Task: estimate the ωB97M-V//ωB97X-D3(BJ) result for the gas-phase dissociative ionization e⁻ + ScMe2(OH) → ScMe2⁺ + OH + 2 e⁻ (remark: not checked against measurements).
Answer: thermochemical threshold at 0 K 11.52 eV

Q: What does DFT (r2SCAN) give for the Siᵢ defect in alpha-Al₂O₃ (at the lowest point of the migration energy curve) (remark: not checked against measurements)?
A: The lowest eigenvalue of the elastic dipole tensor in charge state 0 (positive for lattice expansion) is 39.4 eV, the P_2 (q = 0), elastic dipole tensor eigenvalue with P_1 ≤ P_2 ≤ P_3 (positive for expansion) is 39.4 eV and the largest principal value of the elastic dipole tensor in charge state 0 (positive for lattice expansion) is 54.7 eV.

Task: estimate the PBEsol (partly with r²SCAN force constants) + T-matrix and Boltzmann transport result for the Fe_Mg defect in MgO (charge state +1, 5 unpaired electrons, free-carrier scattering neglected) (remark: the same calculation in r2SCAN missed its lab check on dopants that give free carriers; the defect's scattering is probably a little low; leaves out scattering by the defect's spin or reorientation).
Answer: lattice thermal conductivity at 300 K for a defect concentration of 1 × 10¹⁷ cm⁻³ 54.2 W/m·K, phonon thermal conductivity at 300 K and a defect density of 1 × 10¹⁸ cm⁻³ 54.1 W/m·K, lattice thermal conductivity at 300 K for a defect concentration of 1 × 10¹⁹ cm⁻³ 52.9 W/m·K, lattice thermal conductivity at 300 K for a defect concentration of 1 × 10²⁰ cm⁻³ 45.3 W/m·K and lattice part of the thermal conductivity at 300 K with 1 × 10²¹ defects per cm³ 26.6 W/m·K

Q: What does B2GP-PLYP-D3(BJ)//ωB97X-D3(BJ) give for gaseous ZnEtF (name: ethylfluorozinc) (remark: not checked against measurements; the ion is at best metastable)?
A: The vertical photodetachment energy of the anion is 0.87 eV.

Task: estimate the r²SCAN+rVV10//rev-vdW-DF2 result for the reaction Ti(N(CH3)2)2(NH3)Cl* → Ti(N(CH3)2)2(HCl)(NH2)* on N/Ti-terminated TiN(100) (remark: the same calculation in rev-vdW-DF2 missed its lab check).
Answer: intrinsic activation energy of the surface step, from the adsorbed reactant 1.82 eV

Q: What does TASK on r²SCAN+rVV10 geometries give for a ferroelectric Pca2_1 Hf₀.₅Zr₀.₅O₂(001) film sandwiched between W(110) electrodes under short-circuit conditions (8 cation planes thick, ordered alloy, bcc W strained to fit the film, abrupt single-domain model, polarization counted from cubic fluorite, with 1 O removed for each outermost cation at its top interface) (remark: not checked against measurements)?
A: The Φ_Bn(P↑) − Φ_Bn(P↓), averaged over both interfaces is -0.94 eV.

Q: What does r²SCAN-D4//ωB97X-D3(BJ) give for gas-phase AlCl₂(NH₂) fragmenting into AlCl(NH₂) and atomic chlorine (remark: not checked against measurements)?
A: The D_0 is 5.01 eV.

Q: What does PBEsol + Landauer transport give for the (101) twin boundary in C54 TiSi2 (with a the shortest axis and c the longest) (remark: the same calculation in r2SCAN missed its lab check on pure metals' clean boundaries)?
A: The areal resistance is 0.942 fΩ m², the average electron reflection coefficient is 37.7 % and the Landauer conductance per unit area is 0.4002 ×10¹⁵ S/m².

Task: estimate the LAK ΔSCF on r²SCAN geometries result for an O atom (of a hydroxyl; neighbours Ga at 1.90 Å (which has 4 O), Ga at 1.97 Å (6 O); H at 1.021 Å; 1.02 Å from the defect) at interstitial H (charge -1; as a hydroxyl; nearest metals Ga at 2.4 Å, Ga at 2.5 Å, Zn at 2.5 Å, Zn at 2.7 Å and In at 2.9 Å) in amorphous InGaZnO4 of low density (5.53 g/cm³) (remark: a learned potential made the glass; metals trap two of the electrons, and in HSE06 such forms are almost never as stable as charge +1; includes a lasting rearrangement of the glass; without the cell's charged background, about 0.2 eV higher per unit of positive charge).
Answer: ΔE_B(O 1s) with respect to the pristine-film O average 1.05 eV

Task: estimate the HSE06 + transition-state theory with a kT/h prefactor result for a Si dangling bond backed by two Si and one O near the SiO₂/Si₀.₇₅Ge₀.₂₅(001) interface, with the Si₀.₇₅Ge₀.₂₅ strained to Si (0.7 Å into the Si0.75Ge0.25 from interface 2, total charge +1, reaction: Si-H → bare Si + H in a nearby bond) (remark: one path at one site in one model; this method missed its lab check).
Answer: log10 of the ZPE-corrected reverse rate constant in s⁻¹ at 125 °C 4.1 and log10 of the ZPE-corrected reverse rate constant in s⁻¹ at 400 °C 8.0

Task: estimate the optB88-vdW//rev-vdW-DF2 result for Mo(acac)2 → Mo(CH₃C(O)CHC(CH₂)O)(acac) + H (all species adsorbed on Mo(321)) (acac: acetylacetonate) (remark: this method puts whole depositions too far uphill).
Answer: reaction energy E_rxn, non-interacting separate adsorbates -0.78 eV

Q: What does PBE0-D3(BJ)//ωB97X-D3(BJ) give for electron-impact ion-pair formation from gas-phase WHCl₂ giving WCl₂⁺ and H⁻ (remark: not checked against measurements)?
A: The thermochemical threshold at 0 K is 10.32 eV.